First-principles data

## film of YRh on aluminum antimonide (001)
r2SCAN with HSE06 band edges results
remark: this method failed its lab check
n-SBH: 0.71 eV
p-SBH: 0.86 eV

## film of Mg$_2$Au on zinc oxide (10$\bar{1}$0)
r2SCAN with HSE06 band edges results
remark: this method failed its lab check
n-SBH: -0.11 eV
p-SBH: 2.61 eV

## film of trichromium silicide on aluminum arsenide (110)
r2SCAN with HSE06 band edges results
remark: this method failed a lab check: a barrier's change between two contacts on one III–V crystal; this method failed a lab check: a barrier's change between two nitrides or other such compounds on Si or Ge
n-SBH: 0.76 eV
p-SBH: 1.24 eV

## titanium(10$\bar{1}$1) [P6$_3$/mmc] deposited on beryllium diphosphide (110) [C2/c]
r2SCAN+rVV10 with HSE06 band edges results
remark: this method failed a lab check: a barrier's change between two metals on one substrate
n-SBH: 0.54 eV
p-SBH: 1.01 eV

## monolayer WSe2 on AuIn2(111)
r2SCAN+rVV10 with HSE06 band edges results
remark: this method failed a lab check: a barrier's change between two contacts, against spectra
n-SBH: 0.76 eV
p-SBH: 0.989 eV

## film of dirhodium phosphide on SiGe(110)
r2SCAN with HSE06 band edges results
remark: this method failed its lab check
n-SBH: 0.78 eV
p-SBH: 0.25 eV

## Yb3Ge5 on AlN(000-1)
r2SCAN with HSE06 band edges results
remark: this method failed its lab check
n-SBH: 3.42 eV
p-SBH: 2.19 eV

## cobalt disilicide (111)–1L-WSi$_2$N$_4$ interface
r2SCAN+rVV10 with HSE06 band edges results
remark: this method failed a lab check: a barrier's change between two contacts, against spectra
n-SBH: 1.879 eV
p-SBH: 0.815 eV

## Si_Ga at the NiAl(001)/GaAs(001) interface, at a coverage of 1.56 × 10¹⁴ atoms cm⁻²
r2SCAN results
remark: a lone dopant may differ; an idealized interface; this method failed its lab check on Si and Ge
electron injection barrier at the contact: 0.07 eV
p-type Schottky barrier height: 0.89 eV

## iridium(110)–1L-MoSe$_2$ interface
r2SCAN+rVV10 with HSE06 band edges results
remark: this method failed a lab check: a barrier's change between two contacts, against spectra
n-SBH: 0.894 eV
p-SBH: 0.911 eV

## ScPt(110) [Pm$\bar{3}$m] deposited on AlInAs$_2$(112) [P$\bar{4}$m2] [zincblende (110)]
r2SCAN+rVV10 with HSE06 band edges results
remark: this method failed a lab check: a barrier's change between two metals on one substrate
n-SBH: 0.31 eV
p-SBH: 1.09 eV

## TaSi2 on Si(001), with segregated Mo
r2SCAN with HSE06 band edges results
remark: this method failed its lab check
n-SBH: 0.70 eV
p-SBH: 0.42 eV

## Sc3In on InAlAs2(001)
r2SCAN with HSE06 band edges results
remark: this method failed its lab check
n-SBH: 0.10 eV
p-SBH: 1.26 eV

## film of titanium disilicide on H-terminated diamond(001)
r2SCAN with HSE06 band edges results
remark: this method failed its lab check
n-SBH: 4.96 eV
p-SBH: 0.34 eV

## dinickel germanide (001) [Pnma] deposited on germanium telluride (11$\bar{2}$0) [R3m]
r2SCAN+rVV10 with HSE06 band edges results
remark: this method failed a lab check: a barrier's change between two metals on one substrate
n-SBH: 0.75 eV

## tantalum nitride (10$\bar{1}$1) [P$\bar{6}$m2] deposited on BaCu$_4$S$_3$(010) [Cmcm]
r2SCAN+rVV10 with HSE06 band edges results
remark: this method failed a lab check: a barrier's change between two metals on one substrate
n-SBH: 0.16 eV
p-SBH: 0.70 eV

## iron platinum (001) [P4/mmm] deposited on germanium telluride (100) [Fm$\bar{3}$m]
r2SCAN+rVV10 with HSE06 band edges results
remark: this method failed a lab check: a barrier's change between two metals on one substrate
n-SBH: 0.70 eV
p-SBH: -0.42 eV

## Pt$_2$Si$_3$(0001) [P6$_3$/mmc] deposited on zirconium silicate (100) [I4$_1$/amd]
r2SCAN+rVV10 with HSE06 band edges results
remark: this method failed a lab check: a barrier's change between two metals on one substrate
n-SBH: 1.52 eV
p-SBH: 4.97 eV

## film of PtGa$_2$ on boron arsenide (001)
r2SCAN with HSE06 band edges results
remark: this method failed a lab check: a barrier's change between two contacts on one III–V crystal; this method failed a lab check: a barrier's change between two nitrides or other such compounds on Si or Ge
n-SBH: 1.38 eV
p-SBH: 0.38 eV

## film of iridium monosilicide on aluminum nitride (10$\bar{1}$0)
r2SCAN with HSE06 band edges results
remark: this method failed its lab check
n-SBH: 2.38 eV
p-SBH: 3.23 eV

## Pnma Ni2Si(101) on P21/m ZrSe3(001)
r2SCAN+rVV10 with HSE06 band edges results
remark: this method failed a lab check: a barrier's change between two metals on one substrate
n-SBH: 0.14 eV
p-SBH: 0.80 eV

## zirconium ditelluride–1L-h-BN interface
r2SCAN+rVV10 with HSE06 band edges results
n-SBH: 3.839 eV
p-SBH: 1.782 eV

## molybdenum monocarbide (11$\bar{2}$0) [P$\bar{6}$m2] deposited on AlGaN$_2$(100) [Pmc2$_1$] [wurtzite (11-20)]
r2SCAN+rVV10 with HSE06 band edges results
remark: this method failed a lab check: a barrier's change between two metals on one substrate
n-SBH: 1.04 eV
p-SBH: 3.35 eV

## film of ZrCr$_2$ on F-terminated diamond(110)
r2SCAN with HSE06 band edges results
remark: this method failed its lab check
n-SBH: 2.28 eV
p-SBH: 3.01 eV

## YCu5 on Si(110)
r2SCAN with HSE06 band edges results
remark: this method failed its lab check
n-SBH: 0.49 eV
p-SBH: 0.63 eV

## film of scandium on gallium antimonide (001)
r2SCAN with HSE06 band edges results
remark: this method failed a lab check: a barrier's change between two contacts on one III–V crystal; this method failed a lab check: a barrier's change between two nitrides or other such compounds on Si or Ge
n-SBH: 0.05 eV
p-SBH: 0.49 eV

## film of MgRh on zinc oxide (000$\bar{1}$)
r2SCAN with HSE06 band edges results
remark: this method failed its lab check
n-SBH: 0.20 eV
p-SBH: 2.30 eV

## nickel(II) sulfide (02$\bar{2}$1) [R3m] deposited on lanthanum bromide (11$\bar{2}$0) [P6$_3$/m]
r2SCAN+rVV10 with HSE06 band edges results
remark: this method failed a lab check: a barrier's change between two metals on one substrate
n-SBH: 1.73 eV
p-SBH: 2.67 eV

## lithium fluoride (001) (rock salt type)–cerium(111) interface
r2SCAN+rVV10 with HSE06 band edges results
n-SBH: 4.14 eV

## vanadium monoboride (111) [Cmcm] deposited on RbDyO$_2$(10$\bar{1}$4) [R$\bar{3}$m]
r2SCAN+rVV10 with HSE06 band edges results
remark: this method failed a lab check: a barrier's change between two metals on one substrate; 4f levels left out
n-SBH: 1.16 eV
p-SBH: 3.88 eV

## indium(001)–1L-MoSSe (S side down) interface
r2SCAN+rVV10 with HSE06 band edges results
remark: this method failed a lab check: a barrier's change between two contacts, against spectra
n-SBH: 0.267 eV
p-SBH: 1.68 eV

## YGa$_2$(10$\bar{1}$1) [P6/mmm] deposited on tin dioxide (100) [P4$_2$/mnm]
r2SCAN+rVV10 with HSE06 band edges results
remark: this method failed a lab check: a barrier's change between two metals on one substrate
n-SBH: -0.50 eV
p-SBH: 3.35 eV